Simulation summary

With DFT (r2SCAN), we obtain for LiCu2Ge [Fm-3m] an E_form of -0.17 eV per atom.
With hybrid DFT (HSE06), we obtain for CsCrCl3 [Cmcm] an E_form of -1.78 eV per atom.
With r²SCAN+rVV10, we obtain for the sodium gadolinium fluoride Na3GdF6 [P21/m] an E_form of -3.53 eV per atom.
Calculations on AlH2AsO5 [Cm] with r²SCAN+rVV10 yield an E_form of -1.75 eV per atom.
Calculations on Si2O3Br2 [I41] with r²SCAN+rVV10 yield an E_form of -2.24 eV per atom.
Calculations on the sodium lanthanum magnesium arsenide NaLaMg7As6 [R3] with DFT (r2SCAN) yield an E_form of -0.93 eV per atom.
Calculations on the thallium bismuth oxide TlBiO2 [P4/nmm] with r²SCAN+rVV10 yield an E_form of -1.01 eV per atom.
Calculations on the cesium iron chloride Cs3Fe2Cl9 [P63/mmc] with r²SCAN+U+rVV10 yield an E_form of -1.70 eV per atom.
With DFT (r2SCAN), we obtain for the holmium nickel germanide HoNiGe3 [Cmmm] an E_form of -0.60 eV per atom.
With r²SCAN+rVV10, we obtain for the calcium beryllium nitride Ca2BeN2 [C2/m] an E_form of -1.15 eV per atom.
With r²SCAN+U, we obtain for the potassium manganese vanadium oxide K2MnV2O7 [C2/m] an E_form of -2.38 eV per atom.
With HSE06+D3, we obtain for tungsten dioxydifluoride [Pmc21] an E_form of -2.34 eV per atom.
Calculations on the thallium gold oxide TlAuO [I-4m2] with r²SCAN+rVV10 yield an E_form of -0.37 eV per atom.
Calculations on SrFeSiO4 [Cc] with r²SCAN+U yield an E_form of -2.77 eV per atom.
With DFT (r2SCAN), we obtain for CdCsAsS3 [Ama2] an E_form of -0.78 eV per atom.
With DFT (r2SCAN), we obtain for hexagonal potassium lithium sulphate an E_form of -2.05 eV per atom.
Calculations on the iron chromium sulfide FeCrS3 [C2/m] with DFT (r2SCAN) yield an E_form of -0.74 eV per atom.
Calculations on the lithium manganese oxide Li4Mn3O8 [F222] with DFT (r2SCAN) yield an E_form of -2.14 eV per atom.
With DFT (r2SCAN), we obtain for the Ba-Tl-Bi compound Ba5TlBi2 [I4/mcm] an E_form of -0.88 eV per atom.
With DFT (r2SCAN), we obtain for the Ag-Au-In-Sn compound Ag2AuIn4Sn2 [I4/mmm] an E_form of -0.08 eV per atom.
Calculations on the potassium platinum selenide K4PtSe5 [Pmm2] with r²SCAN+rVV10 yield an E_form of -0.98 eV per atom.
Calculations on the potassium lithium samarium hydride K4Li2Sm3H10 [I4/mmm] with DFT-PBE yield an E_form of -0.40 eV per atom.
Calculations on ZrPtGe [F-43m] with DFT (r2SCAN) yield an E_form of -1.12 eV per atom.
With r²SCAN+rVV10, we obtain for CuH2F4 [P21/c] an E_form of -1.73 eV per atom.